Computed values

[DFT-r2SCAN] A15 Zr3Au: mean density of states in a window of roughly ±0.4 eV centred on E_F = 0.945 states/eV per atom, maximum zone-centre phonon frequency ω_max of the modelled cell = 233.7 cm^-1
[WC] BaPd2Sn [R-3m], at the lattice parameters of BaRh2Sn: mean density of states in a window of roughly ±0.2 eV centred on E_F = 0.605 states/eV per atom, average Fermi velocity = 5.843 10⁵ m/s
[r²SCAN+D3(BJ)-ATM] Sn2S3Se [P-1], (100) biaxial strain, ε = +1.6%: theoretical minimum vertical band gap = 1.132 eV
[DFT-r2SCAN] Al4NP2As [Cm]: theoretical bandgap = 0.70 eV
[DFT-PBEsol] ScInSe2 [R3m]: mean density of states in a window of roughly ±0.2 eV centred on E_F = 0.079 states/eV per atom, Voigt–Reuss–Hill shear modulus = 25.92 GPa, VRH Young's modulus = 65.42 GPa, c11 = 76.90 GPa, c12 = 25.88 GPa, c13 = 27.61 GPa
[r²SCAN+SOC] Na3LuCl6 [R3]: formation energy from the elements = -2.30 eV/atom
[HSE06+BSE] ZrO2 [P42/nmc]: lowest direct exciton binding energy = 0.370 eV, energy of the lowest optically active exciton = 5.460 eV, index of refraction n at a wavelength of 589 nm accounting for electron-hole attraction = 2.337 [experiment: ZrO2 (tetragonal, P42/nmc): refractive index = 2.05 (film, visible region, approximate)]
[PET-OMat-S (machine-learned potential)] SrCaIr2Fe2Si4 [C222], at the lattice parameters of SrCaIr2Fe2Ge4: frequency of the lowest Γ-point optical mode (negative values denote imaginary frequencies) = 99.30 cm^-1
[PET-OMAD-S (machine-learned potential)] AuPd2Sn2Sb [R-3m]: Voigt–Reuss–Hill shear modulus = 7.52 GPa, VRH Young's modulus = 21.94 GPa, c11 = 108.5 GPa, c12 = 96.85 GPa, c13 = 70.61 GPa, c33 = 112.3 GPa
[AM05] ScGaAl2N4 [P-42m]: cell volume per atom = 11.7 Å³/atom
[DFT-HSE06] W2CrSi2C5 [P3m1]: formation energy from the elements = 0.40 eV/atom
[OFR2] Zr4RhCu [Cmmm] (remark: doubtful: it includes the strain energy of another functional's geometry): formation energy from the elements = -0.35 eV/atom